Computed values

rev-vdW-DF2 run on Nb2TiSe6 [C2/m] finished: density of states within about 0.2 eV of the Fermi level = 0.578 states/eV per atom
DFT-PBEsol run on GaIn2B2P4N [Imm2] finished: density of states within about 0.2 eV of the Fermi level = 0.089 states/eV per atom
DFT-PBEsol run on ε-Fe, +3.6% shear strain between [11-20] and [1-100] finished: density of states within about 0.2 eV of the Fermi level = 1.195 states/eV per atom, mean Fermi velocity = 3.651 10⁵ m/s, energy relative to the unstrained cell = 8.202 meV/atom, shear stress = 7.282 GPa
DFT (r2SCAN) run on Ta5W4Ru [P4/mmm] finished: density of states within about 0.2 eV of the Fermi level = 0.494 states/eV per atom
DFT (r2SCAN) run on WNi5Al4 [P4/mmm], +3% biaxial strain in the (001) plane, other dimensions held finished: density of states within about 0.2 eV of the Fermi level = 0.608 states/eV per atom, energy relative to the unstrained cell = 27.16 meV/atom, mean in-plane stress, positive in tension = 11.24 GPa
hybrid DFT (HSE06) run on Tb3ZrAs4 [Cmmm] finished: density of states within about 0.2 eV of the Fermi level = 0.217 states/eV per atom, spin polarisation near the Fermi level = 1.01 %, largest spin moment on one atom = 6.040 μB
BEEF-vdW run on AgAuBi8 [C222] (remark: doubtful) finished: density of states within about 0.2 eV of the Fermi level = 0.377 states/eV per atom
PBEsol+SOC run on Ti5Ta [P-62m] finished: density of states within about 0.2 eV of the Fermi level = 1.478 states/eV per atom
DFT-PBEsol run on Zr2Te [P63/mmc] finished: density of states within about 0.2 eV of the Fermi level = 0.438 states/eV per atom, shear modulus (Hill average) = 57.27 GPa, Young's modulus (Hill average) = 144.6 GPa, elastic constant C11 = 148.6 GPa, elastic constant C12 = 56.60 GPa, elastic constant C13 = 76.37 GPa
DFT-PBEsol run on Ca2HfNbSe6 [P4/mmm] finished: density of states within about 0.2 eV of the Fermi level = 0.332 states/eV per atom
HSEsol run on Cu8Ga [I4/mmm] finished: density of states within about 0.2 eV of the Fermi level = 0.240 states/eV per atom
PBEsol+SOC run on VRuCoPt [Pmmm] finished: density of states within about 0.2 eV of the Fermi level = 0.698 states/eV per atom